First-principles data

MS-B86bl gives La₂Ni₃ (space group P3̄m1) a theoretical energy gap of 0.0 eV.
LAK gives Hf₄MgC₂As (space group P6̄m2) a theoretical energy gap of 0.0 eV.
HSE06 gives BaZn₂Bi₂ (space group I4/mmm) (+1.5% strain applied along the [110] axis) a theoretical energy gap of 0.0 eV.
optB88-vdW gives TiCl₂ (space group Fmm2) a theoretical energy gap of 0.8 eV.
HISS gives In₅BAs₄Sb₂ (space group P3m1) a theoretical energy gap of 0.0 eV.
HSE06 predicts that NaMnAs (space group P4/nmm) (at 4.5 GPa) (remark: doubtful: it relaxed to a cell whose proportions differ from the given one's by over 8%) has a theoretical energy gap of 0.0 eV.
WC gives MgHf₃N₄ (space group Pm3̄m) a theoretical energy gap of 0.0 eV.
sX-LDA predicts that Ca₂CO₄ (space group Pnma) has a theoretical energy gap of 5.1 eV.
r2SCAN gives In₂GaAlP₄ (space group R3m) (constrained to the In₂GaAlAs₄ lattice) a theoretical energy gap of 0.8 eV. As measured, unstrained Al0.25Ga0.25In0.5P (alloy, F-43m) has a band gap of 2.25 eV (disordered alloy, at direct-indirect crossover composition).
GW (G0W0 from PBEsol) predicts that CaPdAs (space group P-6m2) has a theoretical energy gap of 0.0 eV.
r2SCAN predicts that GdCdGa (space group P63/mmc) has a theoretical energy gap of 0.0 eV.
r2SCAN gives antiperovskite Ti₃InN (biaxial ε∥ = -1.2%, (111) plane) a theoretical energy gap of 0.0 eV.
HSEsol predicts that La3Cu3Sb4 (space group I-43d) has a theoretical energy gap of 0.5 eV.
HSE06 gives LiTiPtGa (space group P4₂/mmc) a theoretical energy gap of 0.0 eV.
HSE12 gives UTcC₂ (space group Pnma) a theoretical energy gap of 0.0 eV.
PBEsol+D3(BJ) predicts that CuInI4 (space group C2/m) has a theoretical energy gap of 0.0 eV.
mBJ gives Sr₂SnI₆ (space group R3̄m) a theoretical energy gap of 2.4 eV.
mBJ predicts that ordered AlP₀.₆₂₅As₀.₃₇₅ (space group Amm2) (constrained to the Al₈P₅Sb₃ lattice) has a theoretical energy gap of 2.3 eV.
LDA+SOC gives IrCu₂Al₃ (space group P3̄m1) a theoretical energy gap of 0.0 eV.
AM05 gives V₅MnOs₄ (space group P4/mmm) a theoretical energy gap of 0.0 eV.
HSE06 gives Pb₄Sb₆S₁₃ (space group P1) a theoretical energy gap of 1.6 eV.
HSE06 predicts that ordered InTe₀.₅S₀.₅ (space group Ima2) (+2.4% (001) biaxial strain, out-of-plane dimension fixed) has a theoretical energy gap of 0.6 eV.
HSEsol gives Ga3AlNP3 (space group Pmm2) (on the lattice of Ga3AlNAs3) a theoretical energy gap of 1.2 eV.
HSE06 predicts that FeIr2Rh (space group I-4m2) has a theoretical energy gap of 0.0 eV.